amorphous Al2O3 with 7.2×10¹⁴ OH/cm², MoO2Cl2 adsorbed on a full inhibitor layer of CF3C2H4SH (bound by CF3C2H4SH + OH* → C3H4SF3* + H2O; 2.7 per nm²), less one molecule per cell,, surface cell area 1.11 nm², p = 10 Pa / transition-state theory on HSE06-D3(BJ)//r2SCAN+rVV10 (remark: not checked against measurements; one patch of a glass that a learned potential made; the slab has a lower form; with estimated vibrations) / log10 of the equilibrium fractional coverage of the molecular (non-dissociated) precursor state at 400 °C, ignoring its reactions -2.6
Sn (single atom) / free-standing pristine 1L GaSe, initial adsorption site, periodic layer of 64 atoms per supercell / r2SCAN+rVV10 / ε_HOMO relative to E_vac on the atom's side -4.37 eV / E_LUMO − E_vac (atom side) -3.62 eV